Simulation summary

[DFT (PBEsol)] GaAlBi2 (P3m1, No. 156), under biaxial strain of +3% in the (0001) plane: DOS near EF (about ±0.2 eV) = 0.068 states/eV per atom, strain energy per atom = 15.29 meV per atom, average of the two in-plane principal stresses (tension taken as positive) = 2.506 GPa